Simulation summary

When Rh3Ni7 (space group C2/m) (-1% biaxial strain in the (100) plane) is calculated with MACE-MPA-0 (machine-learned potential), the energy relative to the unstrained cell is 2.984 meV/atom and the mean in-plane stress, positive in tension is -4.009 GPa.
When CoMoNbRu (space group F-43m) (uniaxial strain ε = +1.2% along [111]) is calculated with SevenNet-0 (machine-learned potential), the energy relative to the unstrained cell is 1.036 meV/atom and the uniaxial stress, positive in tension is 1.897 GPa.
We ran PET-MAD-S 1.6 (machine-learned potential) on Y2In4O9 (space group Cm) (-1% biaxial strain in the (001) plane) and found that its energy relative to the unstrained cell is 2.368 meV/atom and its mean in-plane stress, positive in tension is -3.017 GPa.
When Ba2Si3O8 (space group P21) (-0.75% biaxial strain in the (001) plane) is calculated with r2SCAN meta-GGA, the energy relative to the unstrained cell is 0.592 meV/atom and the mean in-plane stress, positive in tension is -0.809 GPa.
When Ga2MgSSe3 (space group P1) (uniaxial strain ε = +1% along [001]) is calculated with r2SCAN meta-GGA, the energy relative to the unstrained cell is 0.403 meV/atom and the uniaxial stress, positive in tension is 0.582 GPa.
When BiO6Sr3 (space group R-3) (uniaxial strain ε = +0.5% along [0001]) is calculated with DFT (PBEsol), the energy relative to the unstrained cell is 0.060 meV/atom and the uniaxial stress, positive in tension is 0.440 GPa.
We ran r2SCAN meta-GGA on BeHg4Se5 (space group I-4) (biaxial ε∥ = -1.6%, (100) plane) and found that its energy relative to the unstrained cell is 2.684 meV/atom and its mean in-plane stress, positive in tension is -1.006 GPa.
We ran PET-OMat-S (machine-learned potential) on Ni7Pt (space group Cmmm) (biaxial ε∥ = +2.4%, (001) plane) and found that its energy relative to the unstrained cell is 8.830 meV/atom and its mean in-plane stress, positive in tension is 4.779 GPa.
When MoCo4Pt (space group F-43m) (+2% biaxial strain in the (001) plane) is calculated with DFT (PBEsol), the energy relative to the unstrained cell is 12.11 meV/atom and the mean in-plane stress, positive in tension is 7.884 GPa.
When RhSSb (space group Pmn2_1) (uniaxially strained by +1.5% along [100], zero transverse strain) is calculated with MACE-MPA-0 (machine-learned potential), the energy relative to the unstrained cell is 2.348 meV/atom and the uniaxial stress, positive in tension is 2.554 GPa.
We ran SOGGA11 on tetragonal CaO3Ti perovskite (uniaxial strain ε = +1.5% along [110]) and found that its energy relative to the unstrained cell is 1.605 meV/atom and its uniaxial stress, positive in tension is 3.511 GPa.
When Al5InP3Sb3 (space group P3m1) (biaxial ε∥ = +0.8%, (0001) plane) is calculated with r2SCAN meta-GGA, the energy relative to the unstrained cell is 1.357 meV/atom and the mean in-plane stress, positive in tension is 1.076 GPa.
We ran PET-OMAD-S (machine-learned potential) on AgAl3Ga3Sr (space group P4mm) (biaxial ε∥ = -1%, (100) plane) and found that its energy relative to the unstrained cell is 1.396 meV/atom and its mean in-plane stress, positive in tension is -1.160 GPa.
When Te5Zr (space group Cmcm) (uniaxial strain ε = +0.75% along [001]) is calculated with r2SCAN+D3(BJ), the energy relative to the unstrained cell is 0.366 meV/atom and the uniaxial stress, positive in tension is 0.475 GPa.
When delta-Al3Ni2 (+3% shear, axes [1-100] and [11-20]) is calculated with MACE-MPA-0 (machine-learned potential), the energy relative to the unstrained cell is 3.124 meV/atom and the shear stress is 2.405 GPa.
When Ag2BaGe2 (space group I4/mmm) (uniaxially strained by +2.4% along [100], zero transverse strain) is calculated with SevenNet-l3i5 (machine-learned potential), the energy relative to the unstrained cell is 3.269 meV/atom and the uniaxial stress, positive in tension is 1.784 GPa.